transition-state theory on rev-vdW-DF2//r2SCAN+rVV10 predicts that the reaction N-H* + SiH(NMe2)3 → N-SiH(NMe2)2* + HNMe2 (first ligand exchange) on Si(100)-2×1 slab with one NH$_2$ on every dimer atom on one side of the row and one H on every dimer atom on the other (lateral cell size 1.18 nm²) (remark: r2SCAN+rVV10 missed its lab check on barriers) has a log_10 k(100 °C) for barrier crossing by the adsorbed reactant (k in s⁻¹) of -2.8, a log_10 k(200 °C) for barrier crossing by the adsorbed reactant (k in s⁻¹) of 0.2, a log_10 k(300 °C) for barrier crossing by the adsorbed reactant (k in s⁻¹) of 2.2 and a log_10 k(400 °C) for barrier crossing by the adsorbed reactant (k in s⁻¹) of 3.6.
transition-state theory on r2SCAN+rVV10 gives the reaction O-H* + SiMe3Cl → O-SiMe2Cl* + CH4 (first ligand exchange) on α-cristobalite SiO2(101) with 4.9 single silanols per nm² (1.63 nm² cell) (remark: this method missed its lab check on barriers; a lower path may exist; other bonds change too) a base-10 logarithm of the rate constant (s⁻¹) at 300 °C, with the adsorbed state as the initial state of -3.9 and a base-10 logarithm of the rate constant (s⁻¹) at 400 °C, with the adsorbed state as the initial state of -1.6.
transition-state theory on HSE06-D3(BJ)//r2SCAN+rVV10 gives the reaction H* + H* → H2(g) (recombinative desorption) at the two atoms of one dimer (Si-H and Ge-H) on otherwise clean Si0.5Ge0.5(001)-2×1, strained to the lattice of Si (−2.0%) (2.36 nm² cell) (remark: r2SCAN+rVV10 missed its lab check on barriers; a higher saddle may lie on the way; one random arrangement of the alloy; other bonds change too; the reference surface relaxed to a lower form; the surface rearranged as it relaxed) a common logarithm of the reaction rate constant over the barrier (s⁻¹) at T = 400 °C of -1.4, a common logarithm of the reaction rate constant over the barrier (s⁻¹) at T = 600 °C of 2.1, a common logarithm of the reaction rate constant over the barrier (s⁻¹) at T = 800 °C of 4.2 and a common logarithm of the reaction rate constant over the barrier (s⁻¹) at T = 1000 °C of 5.7.
transition-state theory on r2SCAN+rVV10 gives the etch step (*N)2(*NH)SiCl + HF(g) + H2O(g) → (*N)2(*NH)SiF + HCl(g) + H2O(g) (HF replacing Cl, with H2O as the proton's relay) on β-Si3N4(0001) with 6.0 NH2 and 6.0 NH per nm² (1.50 nm² cell) (remark: this method missed its lab check on barriers) a log10 of the forward rate constant (s⁻¹) at 25 °C, starting from the adsorbed reactant of -14.0, a log10 of the forward rate constant (s⁻¹) at 250 °C, starting from the adsorbed reactant of -2.4 and a log10 of the forward rate constant (s⁻¹) at 600 °C, starting from the adsorbed reactant of 3.8.
transition-state theory on ωB97M-V//r2SCAN+rVV10 predicts that the ligand transfer O* + NbF5 → O-NbF4* + F*, which hands F to a top Hf atom (originally bonded to 5 O) on bare a-HfO$_2$ slab (A = 1.19 nm² per surface cell) (remark: not checked against measurements; a higher saddle may lie on the way; a ligand has nearly transferred in the adsorbed state; one patch of a glass that a learned potential made) has a base-10 logarithm of the forward rate constant in s⁻¹ at 150 °C, with the adsorbed state as the initial state of 10.9, a base-10 logarithm of the forward rate constant in s⁻¹ at 250 °C, with the adsorbed state as the initial state of 11.2 and a base-10 logarithm of the forward rate constant in s⁻¹ at 350 °C, with the adsorbed state as the initial state of 11.5.
transition-state theory on RPBE//r2SCAN+rVV10 gives the reaction O-H* + O-Hf(OH)3* → (O)2Hf(OH)2* + H2O (condensation; following O-H* + HfCl4 → O-HfCl3* + HCl and then O-HfCl3* + H2O → O-HfCl2(OH)* + HCl and then O-HfCl2(OH)* + H2O → O-HfCl(OH)2* + HCl and then O-HfCl(OH)2* + H2O → O-Hf(OH)3* + HCl; the grafted Hf is bonded to one O and two OH of the surface) on hydroxylated α-Al2O3(0001), with 15.3 bridging OH per nm² (1.37 nm² cell) (remark: not checked against measurements; the products lie above the transition state) a common logarithm of the reaction rate constant over the barrier (s⁻¹) at T = 100 °C of 5.8, a common logarithm of the reaction rate constant over the barrier (s⁻¹) at T = 200 °C of 7.3, a common logarithm of the reaction rate constant over the barrier (s⁻¹) at T = 300 °C of 8.3 and a common logarithm of the reaction rate constant over the barrier (s⁻¹) at T = 400 °C of 9.0.
transition-state theory on r2SCAN+rVV10 predicts that the reaction Si3H8(g) + H* → SiH3* + Si2H6(g) (exchange with a surface group; the molecule's Si atom gives one of its own H atoms to the leaving group, and takes the surface's) at a surface Si atom on H-terminated Si(001)-(2×1) with one subsurface P atom directly below the reaction site (lateral cell area of 2.36 nm²) (remark: not checked against measurements; its electronic state is in doubt; other bonds change too) has a base-10 logarithm of the rate constant (s⁻¹) at 800 °C, with the adsorbed state as the initial state of 6.4 and a base-10 logarithm of the rate constant (s⁻¹) at 1000 °C, with the adsorbed state as the initial state of 7.6.